DFT results

crystal & space group & functional & result \\
\hline
Ra$_2$NiBr$_6$ & P2$_1$/c, No. 14 & r²SCAN+U+rVV10 & sizes of spin moments (with spin-orbit coupling, Ni) 1.62 μB \\
Rb5 S5 U1 & C2/m, No. 12 & r²SCAN+rVV10 & sizes of spin moments (with spin-orbit coupling, U) 1.12 μB \\